Simulation summary

Experiment gives GaS (P63/mmc) an ionisation energy of 6.5 eV. Calculations on an atomically thin sheet of hexagonal gallium monosulfide (number of layers: 4) with r2SCAN+D3(BJ) yield an ionization potential of 5.9 eV. With DFT-PBE, we obtain for the (110) surface of NbP (I41md) (3.5 Å film) a work function of 4.3 eV. With DFT-r2SCAN, we obtain for the (001) facet of Ti₂VC₃ (Immm) (t_film = 18.0 Å) a density of states within about 0.2 eV of the Fermi level of 0.312 states/eV per atom. Calculations on RbK₂AgCr₂O₈ (P-3m1) with DFT-PBE yield a formation energy of -1.8 eV/atom. Calculations on a thin (010)-oriented layer of W₂GeSi₃ (approximately 12 Å in thickness, {110}-oriented with respect to the parent tetragonal axes) with r2SCAN+SOC yield a density of states within about 0.2 eV of the Fermi level of 0.495 states/eV per atom. Experiment gives AlN (P63mc) an ionisation energy of 9.5 eV (air-exposed epitaxial film, unchanged after sputter and anneal, synchrotron ARUPS). With DFT-PBEsol, we obtain for the (10-10) surface of wurtzite AlN (P63mc) (13.5 Å film) an ionization potential of 5.7 eV. With DFT-PBE, we obtain for the (110) facet of ZrAlC₂ (P4/mmm) (t_film = 11.4 Å) a work function of 4.1 eV. Calculations on Ba₂WTeO₈ (I-4) with DFT-PBEsol (remark: doubtful) yield a mean distance from Te to its 4 nearest neighbours of 1.839 Å.